Computed values

| Compound | Symmetry | Case | Method | Remark | Result |
|---|---|---|---|---|---|
| TaVCSe2 | - | sheet | HISS | - | density of states within about 0.4 eV of the Fermi level 0.204 states/eV per atom |
| NiBi2O6 | P42/mnm | S substituting for O (next to 1 Ni), 1 in 24 | GAM | - | density of states within about 0.4 eV of the Fermi level 0.303 states/eV per atom; spin polarisation near the Fermi level -48.50 %; net spin moment of the cell 7.688 μB; largest spin moment on one atom 1.522 μB |
| TaZr2TiSe8 | C2/m | Te substituting for Se (site 1 of 4), on 1 of 16 sublattice sites | rVV10 | - | density of states within about 0.4 eV of the Fermi level 0.408 states/eV per atom |
| full-Heusler SnCo2Mn | - | Pt substituting for Mn, on 1 of 8 sublattice sites | PBEsol | doubtful: the average over energy may be far from the value at the Fermi level itself, and can even change the other way | density of states within about 0.4 eV of the Fermi level 0.476 states/eV per atom; spin polarisation near the Fermi level 22.60 % |